Task: estimate the HSE06 result for Ga on Si's site next to interstitial Li in α-quartz SiO2 (P3221) (in its lowest form at each charge) (remark: not checked against measurements).
Answer: change in defect formation energy at -1.5% volumetric strain under hydrostatic deformation, charge state 0 50 meV, change in defect formation energy at +1.5% volumetric strain under hydrostatic deformation, charge state 0 -46 meV, change in defect formation energy at -2% biaxial strain in the (001) plane for charge state 0 161 meV, change in defect formation energy at +2% biaxial strain in the (001) plane for charge state 0 -149 meV, change in defect formation energy at -1% strain under uniaxial stress along [100] for charge state 0, most favorable orientation 13 meV and change in defect formation energy at +1% strain under uniaxial stress along [100] for charge state 0, most favorable orientation -50 meV

Q: What does HSE06 give for the Ta–C complex (Ta_Hf–C_O) in monoclinic HfO2 (P2_1/c) (in its lowest form at each charge) (remark: the supercell may bias an open shell's anisotropy; not checked against measurements)?
A: The variation in defect formation energy with Fermi level at the top of the valence band, charge state +2, isotropic volume change of -1.5% is 4 meV, the variation in defect formation energy with Fermi level at the top of the valence band, charge state +2, isotropic volume change of +1.5% is -25 meV, the ΔE_form (-2% biaxial strain, (001) plane, q = +2, EF at VBM) is -130 meV, the ΔE_form (+2% biaxial strain, (001) plane, q = +2, EF at VBM) is -24 meV, the formation energy change ΔE_form at the VBM for defect charge +2 (uniaxial stress ∥ [100], -1% strain) is -44 meV and the formation energy change ΔE_form at the VBM for defect charge +2 (uniaxial stress ∥ [100], +1% strain) is 38 meV.

Q: What does HSE06 give for a vacancy of Ge next to interstitial H in diamond-cubic Ge (Fd-3m) (in its lowest form at each charge) (remark: the spin is unsure)?
A: The variation in defect formation energy with Fermi level at the top of the valence band, charge state -1, isotropic volume change of -1.5% is -71 meV, the variation in defect formation energy with Fermi level at the top of the valence band, charge state -1, isotropic volume change of +1.5% is 53 meV, the formation energy relative to the unstrained crystal at -2% biaxial strain in the (001) plane, most stable orientation, defect charge -1, Fermi energy at the valence band edge is -305 meV, the formation energy relative to the unstrained crystal at +2% biaxial strain in the (001) plane, most stable orientation, defect charge -1, Fermi energy at the valence band edge is -145 meV, the change in defect formation energy at -1% strain under uniaxial stress along [110] for charge state -1, most favorable orientation, Fermi level at the VBM is -132 meV and the change in defect formation energy at +1% strain under uniaxial stress along [110] for charge state -1, most favorable orientation, Fermi level at the VBM is -52 meV.

Task: estimate the HSE06 result for the Mg–Cl complex (Mg_Ga–Cl_O) in beta-Ga2O3 (in its lowest form at each charge) (remark: not checked against measurements).
Answer: change in defect formation energy at -1.5% volumetric strain under hydrostatic deformation, charge state 0 203 meV, change in defect formation energy at +1.5% volumetric strain under hydrostatic deformation, charge state 0 -201 meV, change in defect formation energy at -2% biaxial strain in the (001) plane for charge state 0 306 meV, change in defect formation energy at +2% biaxial strain in the (001) plane for charge state 0 -287 meV, ΔE^f (q = 0, σ ∥ [100], ε = -1%) 27 meV and ΔE^f (q = 0, σ ∥ [100], ε = +1%) -27 meV

Q: What does HSE06 give for Cl on O's site next to a vacancy of Al in α-Al2O3 (R-3c) (in its lowest form at each charge) (remark: not checked against measurements)?
A: The variation in defect formation energy with Fermi level at the top of the valence band, charge state -2, isotropic volume change of -1.5% is 268 meV, the variation in defect formation energy with Fermi level at the top of the valence band, charge state -2, isotropic volume change of +1.5% is -275 meV, the ΔE_form (-2% biaxial strain, (001) plane, q = -2, EF at VBM) is 347 meV, the ΔE_form (+2% biaxial strain, (001) plane, q = -2, EF at VBM) is -858 meV, the change in defect formation energy at -1% strain under uniaxial stress along [100] for charge state -2, most favorable orientation, Fermi level at the VBM is -12 meV and the change in defect formation energy at +1% strain under uniaxial stress along [100] for charge state -2, most favorable orientation, Fermi level at the VBM is -192 meV.

Q: What does HSE06 give for the C–C complex (C_i–C_i) in 4H-SiC (in its lowest form at each charge) (remark: not checked against measurements)?
A: The change in defect formation energy at -1.5% volumetric strain under hydrostatic deformation, charge state 0 is 474 meV, the change in defect formation energy at +1.5% volumetric strain under hydrostatic deformation, charge state 0 is -460 meV, the change in defect formation energy at -2% biaxial strain in the (001) plane for charge state 0 is 1609 meV, the change in defect formation energy at +2% biaxial strain in the (001) plane for charge state 0 is -1518 meV, the change in defect formation energy at -1% strain under uniaxial stress along [100] for charge state 0, most favorable orientation is 24 meV and the change in defect formation energy at +1% strain under uniaxial stress along [100] for charge state 0, most favorable orientation is -450 meV.

Task: estimate the HSE06 result for an Ag atom occupying a Ga lattice site in zincblende GaAs (F-43m) (in its lowest form at each charge).
Answer: variation in defect formation energy with Fermi level at the top of the valence band, charge state -2, isotropic volume change of -1.5% 51 meV, variation in defect formation energy with Fermi level at the top of the valence band, charge state -2, isotropic volume change of +1.5% -52 meV, formation energy relative to the unstrained crystal at -2% biaxial strain in the (001) plane, most stable orientation, defect charge -2, Fermi energy at the valence band edge -98 meV, formation energy relative to the unstrained crystal at +2% biaxial strain in the (001) plane, most stable orientation, defect charge -2, Fermi energy at the valence band edge -368 meV, change in defect formation energy at -1% strain under uniaxial stress along [110] for charge state -2, most favorable orientation, Fermi level at the VBM -102 meV and change in defect formation energy at +1% strain under uniaxial stress along [110] for charge state -2, most favorable orientation, Fermi level at the VBM -89 meV

Task: estimate the HSE06 result for the Mg–Hf complex (Mg_Al–Hf_Al) in wurtzite AlN (in its lowest form at each charge) (remark: not checked against measurements).
Answer: change in defect formation energy at -1.5% volumetric strain under hydrostatic deformation, charge state 0 244 meV, change in defect formation energy at +1.5% volumetric strain under hydrostatic deformation, charge state 0 -238 meV, change in defect formation energy at -2% biaxial strain in the (001) plane for charge state 0 649 meV, change in defect formation energy at +2% biaxial strain in the (001) plane for charge state 0 -680 meV, change in defect formation energy at -1% strain under uniaxial stress along [100] for charge state 0, most favorable orientation 111 meV and change in defect formation energy at +1% strain under uniaxial stress along [100] for charge state 0, most favorable orientation -130 meV